DFT results

Task: estimate the G0W0 from r2SCAN, before the exciton result for ZnBeSe2 in I-42d.
Answer: calculated fundamental gap from G0W0 without electron–hole interaction 4.04 eV

Task: estimate the G0W0 from r2SCAN, before the exciton result for rhombohedral InMg₂SbO₆ in R3, No. 146.
Answer: calculated fundamental gap from G0W0 without electron–hole interaction 4.77 eV

Task: estimate the G0W0 from r2SCAN, before the exciton result for β-lithium beryllium silicate.
Answer: calculated fundamental gap from G0W0 without electron–hole interaction 9.76 eV

Task: estimate the G0W0 from r2SCAN, before the exciton result for Na2BSO4F3 in P-1.
Answer: calculated fundamental gap from G0W0 without electron–hole interaction 10.57 eV

Q: What does G0W0 from r2SCAN, before the exciton give for Sc2Te5O13 in P-1?
A: The calculated fundamental gap from G0W0 without electron–hole interaction is 4.67 eV.

Task: estimate the G0W0 from r2SCAN, before the exciton result for tetragonal InPS₄ in I-4, No. 82.
Answer: calculated fundamental gap from G0W0 without electron–hole interaction 3.89 eV

Q: What does G0W0 from r2SCAN, before the exciton give for rhombohedral MgPbF₆ in R-3, No. 148?
A: The calculated fundamental gap from G0W0 without electron–hole interaction is 7.48 eV.

Task: estimate the G0W0 from r2SCAN, before the exciton result for trigonal actinium oxide in P-3m1, No. 164.
Answer: calculated fundamental gap from G0W0 without electron–hole interaction 5.24 eV

Q: What does G0W0 from r2SCAN, before the exciton give for cubic ZnCd₃S₄ in P-43m, No. 215?
A: The calculated fundamental gap from G0W0 without electron–hole interaction is 2.60 eV.

Q: What does G0W0 from r2SCAN, before the exciton give for monoclinic Zn₂MgSe₃ in Cc, No. 9?
A: The calculated fundamental gap from G0W0 without electron–hole interaction is 3.20 eV.

Q: What does G0W0 from r2SCAN, before the exciton give for monoclinic GeSi₂O₆ in C2/c, No. 15?
A: The calculated fundamental gap from G0W0 without electron–hole interaction is 8.49 eV.

Task: estimate the G0W0 from r2SCAN, before the exciton result for LuYO2(O2) in Cm.
Answer: calculated fundamental gap from G0W0 without electron–hole interaction 6.41 eV